DFT results

## BePtSc in Cmcm
r2SCAN results
rigidity modulus: 51 GPa
modulus of elasticity: 137 GPa

## Sb4O5F2 in P21/c
r2SCAN+D4 results
rigidity modulus: 13 GPa
modulus of elasticity: 33 GPa

## AlBaGe in P-6m2
r2SCAN results
rigidity modulus: 38 GPa
modulus of elasticity: 90 GPa

## ReNbTa in I4mm
PBEsol results
rigidity modulus: 122 GPa
modulus of elasticity: 315 GPa

## AuAgSiSe3 in Cc
r2SCAN+rVV10 results
rigidity modulus: 16 GPa
modulus of elasticity: 42 GPa

## NbHf2 in P-3m1
r2SCAN results
rigidity modulus: 35 GPa
modulus of elasticity: 96 GPa

## Ti3Ge in Pm-3m
r2SCAN+rVV10 results
rigidity modulus: 59 GPa
modulus of elasticity: 155 GPa

## TiCo2MgO6 in R3
r2SCAN+U results
rigidity modulus: 116 GPa
modulus of elasticity: 297 GPa

## Os4BaK2O12 in R-3
r2SCAN+rVV10 results
rigidity modulus: 34 GPa
modulus of elasticity: 90 GPa

## In4Ba5Sb6 in Pmmn
r2SCAN+rVV10 results
rigidity modulus: 23 GPa
modulus of elasticity: 57 GPa

## K2HgGeTe4 in I-42m
r2SCAN results
rigidity modulus: 10 GPa
modulus of elasticity: 25 GPa

## CuGe2P3 in Imm2
r2SCAN results
rigidity modulus: 58 GPa
modulus of elasticity: 143 GPa

## InPSe2S2 in C2
r2SCAN+rVV10 results
rigidity modulus: 13 GPa
modulus of elasticity: 34 GPa

## Au3Pd2 in Cmcm
r2SCAN results
rigidity modulus: 40 GPa
modulus of elasticity: 111 GPa

## Be2GeS4 in P-42m
r2SCAN results
rigidity modulus: 52 GPa
modulus of elasticity: 126 GPa

## Sn8Cu8MgLi15 in F-43m
r2SCAN results
rigidity modulus: 38 GPa
modulus of elasticity: 93 GPa

## Bi2SnCs5P in P2_1/c
r2SCAN+rVV10 results
rigidity modulus: 8 GPa
modulus of elasticity: 21 GPa

## Ge2AsSe in R-3m
PBEsol results
rigidity modulus: 28 GPa
modulus of elasticity: 74 GPa

## W3Si4O8S6 in P-1
r2SCAN+rVV10 results
rigidity modulus: 36 GPa
modulus of elasticity: 92 GPa

## D019 InTi3
PBEsol results
rigidity modulus: 47 GPa
modulus of elasticity: 124 GPa

## Al2Si7C7N2 in Cmc21
r2SCAN results
rigidity modulus: 182 GPa
modulus of elasticity: 430 GPa

## ordered ZnSb1.5As0.5 in P4_1
r2SCAN results
rigidity modulus: 26 GPa
modulus of elasticity: 67 GPa

## MAX-phase InZr2N
r2SCAN+rVV10 results
rigidity modulus: 89 GPa
modulus of elasticity: 221 GPa

## NaAg3Si2O6 in Pca21
r2SCAN+rVV10 results
rigidity modulus: 16 GPa
modulus of elasticity: 45 GPa

## ordered AgTe0.5S0.5 in Cmc2_1
r2SCAN+rVV10 results
rigidity modulus: 9 GPa
modulus of elasticity: 25 GPa

## Cu7S3Cl4 in Cm
r2SCAN results
rigidity modulus: 17 GPa
modulus of elasticity: 47 GPa

## AlAgRb2Sb2 in Ibam
r2SCAN+rVV10 results
rigidity modulus: 12 GPa
modulus of elasticity: 31 GPa

## PbAs2Te4 in C2/m
r2SCAN+rVV10 results
rigidity modulus: 20 GPa
modulus of elasticity: 49 GPa

## CeCmO4 in P21/m
r2SCAN results
rigidity modulus: 50 GPa
modulus of elasticity: 134 GPa

## orthorhombic ZnGeN2 in Pna2_1
r2SCAN+rVV10 results
rigidity modulus: 103 GPa
modulus of elasticity: 262 GPa

## L12 InZr3
r2SCAN+rVV10 results
rigidity modulus: 57 GPa
modulus of elasticity: 144 GPa

## LiO2 in R-3m
r2SCAN results
rigidity modulus: 38 GPa
modulus of elasticity: 95 GPa